Computed values

| crystal | space group | system | experiment | functional | remark | result |
|---|---|---|---|---|---|---|
| triclinic WCuO4 | P-1, triclinic | (001) facet, terminated by half a plane of O over WO2, from the bulk band edges | - | HSE06 hybrid DFT | - | electron affinity 5.35 eV |
| La2SiO5 | P21/c | O vacancy, site 4e at 0.11 0.13 0.95 | - | r²SCAN with HSE06 band edges | further charges may be stable | unpaired electrons (charge +2) 0.00; unpaired electrons (charge +1) 1; unpaired electrons (charge 0) 0.00; unpaired electrons (charge -1) 1 |
| monoclinic ordered MgSiAs0.5P1.5 | C2, monoclinic | point defect O_P, Wyckoff position 2b at (0, 0.72, 0.5) | - | r²SCAN with HSE06 band edges | - | emission width at 300 K (hole capture at charge 0) 0.38 eV |
| stannite-type ZnCu2SiTe4 | - | excess electron self-trapped as a small polaron | - | r²SCAN+rVV10 | no self-trapped carrier was found | trapping energy 0.00 eV |
| alpha-ZrSi | Pnma, orthorhombic | (001) facet, terminated by ZrSi over ZrSi | - | r2SCAN meta-GGA | - | tensile surface stress averaged over directions 0.9 N/m |
| ordered Si0.5Ge0.5 | - | Zr interstitial migration, ordered zinc-blende, 1+ charge state, unpaired electrons: 3 | - | RPA+ on r²SCAN's orbitals | If the spin changes on the way, to 1 unpaired electrons, the barrier in r2SCAN could be as low as 1.99 eV; If the spin changes on the way, to 1 unpaired electrons, the barrier in HSE06 could be as low as 2.05 eV | migration barrier (in all three dimensions) 2.42 eV |
| TiSeS | R3m | - | - | r²SCAN+rVV10 | - | layer step in vacuum level 0.02 eV; layer thickness between outermost nuclei 2.92 Å; layer strain when freed 0.0 %; layer spacing in the crystal 6.12 Å; shortest contact between layers 3.77 Å |
| orthorhombic SrGe2B2O8 | Pnma, orthorhombic | (101) facet, terminated by 2 O over Sr, from the bulk band edges | - | r2SCAN meta-GGA | - | electron affinity 2.40 eV |
| monoclinic Sr3B2S6 | C2/c, monoclinic | - | - | r²SCAN with HSE06 band edges | only lower bounds | p type limit above valence band -0.24 eV; n type limit below conduction band 1.12 eV |
| tetragonal Al2GeSe | I-42d, tetragonal | point defect Si_Al, at the defect's most favorable μ limit | - | r²SCAN with HSE06 band edges | further charges may be stable | formation energy with Fermi level at valence band top (charge +1) 0.41 eV; formation energy with Fermi level at valence band top (charge -1) 3.76 eV |
| trigonal PdNiBa6 | P-31c, trigonal | (0001) facet, terminated by Ni over 3 Ba and, on the other side, terminated by 3 Ba over Pd | - | r2SCAN meta-GGA | - | mean surface energy 0.47 J/m²; mean tensile surface stress averaged over directions -0.2 N/m |
| tetragonal ordered CdTe0.5Se0.5 | P-4m2, tetragonal | (100) facet, terminated by CdTe over CdSe, from the bulk band edges | - | r²SCAN+rVV10 | - | electron affinity 4.77 eV |
| cubic Y2O3 | Ia-3, cubic | Zr_Y-V_Y complex | - | HSE06 hybrid DFT | shallow levels aren't counted | lowest stable charge -2 e |
| layered NbLiO2 | - | (10-11) facet, terminated by half a plane of Li over Nb | - | r2SCAN meta-GGA | - | outer atoms move out from slab middle (Li) -0.40 Å |
| monoclinic ZrPO4F | C2/c, monoclinic | point defect O_F | - | r²SCAN with HSE06 band edges | further charges may be stable | zero phonon line (electron capture at charge 0) 4.63 eV; relaxation energy (electron capture at charge 0) 1.59 eV; mean phonon energy (electron capture at charge 0) 68 meV; lower bound on the Huang Rhys factor (electron capture at charge 0) 23.4; classical barrier to nonradiative capture (electron capture at charge 0) 1.46 eV; emission peak if radiative (electron capture at charge 0) 3.04 eV |
| cubic OsSr2H6 | Fm-3m, cubic | (331) facet, terminated by 2 H over SrH | - | r2SCAN meta-GGA | - | surface energy 0.74 J/m2 |
| monoclinic MoO3 | Pc, monoclinic | (010) facet, terminated by O over half a plane of O and O | - | r²SCAN+rVV10 | - | tensile surface stress averaged over directions -1.7 N/m |
| cubic SiO2 | Fd-3m, cubic | (110) facet, terminated by half a plane of O over SiO, from the bulk band edges | SiO2 (amorphous): ionisation energy 9.4 eV | HSE06 hybrid DFT | - | ionization energy 11.29 eV |
| monoclinic InSiTe3 | C2/m, monoclinic | self-trapped hole polaron | - | r²SCAN+rVV10 | no self-trapped carrier was found | trapping energy 0.00 eV |
| β-VAgO3 | Cm, monoclinic | point defect W_V, site 2a: 0.42 0 0.64 | - | r²SCAN with HSE06 band edges | further charges may be stable | emission width at 300 K (hole capture at charge 0) 0.49 eV |
| monoclinic Li2SeO4·H2O | P21, monoclinic | (10-1) facet, terminated by H over H, half a plane of O and LiO, from the bulk band edges | - | r2SCAN meta-GGA | - | electron affinity 2.03 eV |
| InGaZnO4 | P2/m | W on In's site next to interstitial H, an ordered alloy | - | r2SCAN meta-GGA | at or just beyond a band edge in HSE06 | transition level above valence band (+2/+1) 2.02 eV |
| ZnSiAs1.5P0.5 | I-42d | random alloy | - | r2SCAN meta-GGA | - | volume 20.8 Å³/atom |
| orthorhombic TlRbSO4 | Cmcm, orthorhombic | - | - | r2SCAN meta-GGA | - | calculated band gap 3.87 eV |
| cubic Sc2O3 | Ia-3, cubic | Mg_Sc-Mg_Sc complex | - | HSE06 hybrid DFT | - | transition level above valence band (0/-2) 1.37 eV; transition level below conduction band (0/-2) 4.33 eV |
| monoclinic CdCu2GeSe2S2 | C2, monoclinic | point defect N_S, at the defect's most favorable μ limit | - | r²SCAN with HSE06 band edges | - | formation energy with Fermi level in mid gap 2.56 eV |
| rhombohedral BaTa2O11P2 | R-3m, rhombohedral | (11-20) facet, terminated by half a plane of O over BaTa2O5P2, from the bulk band edges | - | r2SCAN meta-GGA | - | electron affinity 3.53 eV |
| 2H-MoS2 | P63/mmc | Sn on Mo's site | - | HSE06 hybrid DFT | - | transition level above valence band (0/-1) 0.38 eV; transition level below conduction band (0/-1) 1.08 eV; transition level above valence band (-1/-2) 1.01 eV; transition level below conduction band (-1/-2) 0.45 eV |
| trigonal Zn7CaO8 | P3m1, trigonal | point defect V_Zn⁰, 3d position, fractional coordinates 0.5, 0.5, 1.0, Zn-rich chemical potential | - | r2SCAN meta-GGA | - | defect formation energy 5.82 eV |
| tetragonal Pt2Hf2Mg | P4/mbm, tetragonal | (100) facet, terminated by half a plane of Mg over Pt | - | r2SCAN meta-GGA | - | surface energy 1.78 J/m2 |
| sinoite (Si2ON2) | - | point defect P_O | - | r²SCAN with HSE06 band edges | - | unpaired electrons (charge +3) 0.00; unpaired electrons (charge +2) 1; unpaired electrons (charge +1) 0.00; unpaired electrons (charge 0) 1; unpaired electrons (charge -1) 0.00 |
| hexagonal PdMnSi | P-62m, hexagonal | (0001) facet, terminated by Pd3Si2 over Mn3Si and, on the other side, terminated by Mn3Si over Pd3Si2 | - | r2SCAN meta-GGA | - | mean surface energy 1.74 J/m²; mean tensile surface stress averaged over directions 0.3 N/m |